When an O atom (bonded to H and C; donating an H bond to O) of intact adsorbed CF3COOH on dried amorphous SiO2, with strained, exposed Si and 1.4 free OH per nm² (coverage 0.69 per nm²) is calculated with r2SCAN on r2SCAN+rVV10 geometries (remark: one small patch, and a learned potential made the glass; the surface is metastable, as it has a lower form; at best metastable, as a reacted form is lower; less sure, as electrons probably drifted into a level that the hole pulls down), the Bader charge on O in the core-hole state, including the charge of the hole is -0.73 e and the Bader electron gain ΔN of the adsorbate in response to core ionization (overestimates the transferred charge) is 0.19.

We ran scalar-relativistic MP2 on a free pair of neutral potassium and hafnium atoms (lowest potential curve found, separated-atom asymptote set to zero) (remark: not checked against measurements; lacks spin-orbit coupling, which matters here) and found that its pair potential V(r) at r = 1 Å is 141.0 eV, its pair potential V(r) at r = 1.1 Å is 92.90 eV, its pair potential V(r) at r = 1.2 Å is 62.81 eV, its pair potential V(r) at r = 1.3 Å is 43.09 eV, its pair potential V(r) at r = 1.4 Å is 29.94 eV and its pair potential V(r) at r = 1.5 Å is 20.77 eV.

We ran r2SCAN+rVV10//rev-vdW-DF2 on HCl on the (111) surface of rhodium (remark: the same calculation in rev-vdW-DF2 missed its lab check; the slab's lower magnetic state isn't used) and found that its adsorbate binding energy (negative = attractive) is -0.44 eV.

When the reaction CH3CH2CH2* → CH3CHCH2* + H* on Ni-terminated δ-Ni2Si(100) (axes b < a < c) is calculated with harmonic transition-state theory on r2SCAN+rVV10//rev-vdW-DF2 (remark: the same calculation in rev-vdW-DF2 missed its lab check on barriers), the 200 °C forward rate constant, log10(k/s⁻¹) is 12.8, the 300 °C forward rate constant, log10(k/s⁻¹) is 12.9, the 400 °C forward rate constant, log10(k/s⁻¹) is 13.0 and the 300 °C reverse rate constant per site at unit coverages, log10(k/s⁻¹) is 9.3.

When the reaction [C5H14NSi]* + Ti(NMe2)4 → NMe2* + [C5H14NSi]Ti(NMe2)3* (Ti(NMe2)4 = tetrakis(dimethylamido)titanium) at a full inhibitor layer of (dimethylamino)trimethylsilane (bound by SiMe3(NMe2) → SiC5H14N* + ½ H2; 1.9 per nm²) on clean Ru(0001) (1.57 nm² supercell) is calculated with optB88-vdW//r2SCAN+rVV10 (remark: not checked against measurements; from a constrained structure, not a true saddle), the transition-state energy relative to the separated reactants is 1.42 eV and the activation barrier from the adsorbed state is 2.27 eV.

When Mn substituting Al at the metastable Σ5 (310)[001] symmetrical tilt grain boundary of θ-CuAl2 (Γ = 1/0.91 atoms/nm²) is calculated with GGA-PBEsol (remark: not checked against measurements), the minimum segregation energy over all sites, relative to a substitutional site in bulk CuAl2 (negative if bound) is -0.53 eV.

When H_O in low-density a-InGaZnO4 (5.24 g/cm³) (charge state -1, H bonded to Ga (1.58 Å) and Zn (2.07 Å), closest O 2.84 Å away from H) is calculated with r²SCAN (remark: a learned potential made the glass; this method's wavenumbers just missed their lab check), the highest-frequency H vibrational mode (harmonic) is 1792 1/cm and the Bader charge of H is -0.42 e.

When V_O in amorphous In-Ga-O (In:Ga = 3:1 at. ratio) is calculated with r²SCAN (remark: a learned potential made the glass; not checked against measurements), the SD across samples of the long-range migration barrier (from the deepest site), charge +2 is 0.14 eV.